DFT results

Formula; System; Functional; Remark; Bader charge of Cl (ground state) [e]; Bader charge of Cl (with the core hole, counting its charge) [e]; Adsorbate's gain of Bader electrons with the core hole (which overstates the charge transfer)
(001)-oriented monoclinic HfO2 after surface hydroxylation (7.6 × 10¹⁴ OH/cm² in bridging sites); "Cl atom (in AlCl2; bonded to Al, and to Hf of the surface; accepting an H bond from O) of the adsorbed product of the step O-H* + AlCl3 → O-AlCl2* + HCl, θ = 0.95 nm⁻²"; r2SCAN on r2SCAN+rVV10 geometries; the product may have lower forms; -0.77; -0.01; 0.20